CuAu3Ag2In4Sn2 (Fmm2); DFT (LDA); formation energy: -0.11 eV/atom
Mo8Cr (I4/mmm); DFT (r2SCAN); formation energy: 0.06 eV/atom
SrIr (Pnma); PET-OMat-S (machine-learned potential); formation energy: -0.26 eV/atom
Ca2Cu3Al (P63/mmc); DFT (PBEsol); formation energy: -0.18 eV/atom
wurtzite cadmium selenide (P6_3mc); DFT (r2SCAN); formation energy: -0.75 eV/atom [lab value: formation enthalpy -136.4 kJ/mol]
MgYScPd3 (I4/mmm); vdW-DF2; formation energy: -0.89 eV/atom
LaYSbO4I (I4/mmm); DFT (r2SCAN); formation energy: -2.84 eV/atom
CaMgAu2 (R-3m); PBEsol+D3(BJ) (remark: doubtful: it includes the strain energy of another functional's geometry); formation energy: -0.61 eV/atom